{"compound": "Pd5Au2Sn", "space_group": "I4/mmm", "method": "Meep, on r2SCAN+rVV10", "contrast of the mask's dense lines [%]": 96.7, "mask's difference in best focus between two pitches [nm]": 7.5}
{"compound": "Ag2ZnSnS4", "space_group": "I-42m", "system": "(001) surface", "method": "r2SCAN+rVV10", "remark": "may be polar", "surface energy [J/m2]": 1.3}
{"compound": "trigonal HfH2S", "space_group": "P-3m1", "method": "r2SCAN+rVV10", "net moment [μB/atom]": 0.0}
{"compound": "NiHfF6", "space_group": "R-3", "method": "HSE06", "remark": "relaxed again into space group Fm-3m, with a volume 14% larger than its try's", "highest vibration at Γ, without the longitudinal shift, in HSE06 [cm⁻¹]": 676, "scattering efficiency of the strongest Raman line above 50 cm⁻¹ in HSE06 [10⁻⁹ per cm and steradian]": 9.8, "scattering efficiency of all the Raman lines above 50 cm⁻¹, longitudinal ones aside, in HSE06 [10⁻⁹ per cm and steradian]": 18.4, "share of the strongest Raman line in the spectrum's area, in HSE06 [%]": 53}
{"compound": "hexagonal Ca3SbBO3", "space_group": "P63/mmc", "method": "r²SCAN", "theoretical least direct gap [eV]": 2.83}
{"compound": "triclinic KAsO3", "space_group": "P-1", "method": "r²SCAN", "electronic permittivity": 2.41, "lowest optical vibration [cm⁻¹]": 36, "highest vibration at Γ, with the longitudinal shift [cm⁻¹]": 992, "polar coupling factor 1/ε∞ − 1/ε0": 0.245}
{"compound": "NaCuZrSe3", "space_group": "Pnma", "method": "a fit to the RPA's screening (on r2SCAN's bands)", "inverse range of the screening [Å⁻¹]": 1.21}
{"compound": "B20 RuSi", "method": "r²SCAN", "density [g/cm³]": 8.22, "energy above competing phases [meV/atom]": -74, "experiment": "density 8.25 g/cm³ (FeSi type)"}